monoclinic GeHfO₈Sn₂ (Cm, #8); PBE; mean distance d_avg of the 6 nearest atoms from the Sn site 2.075 Å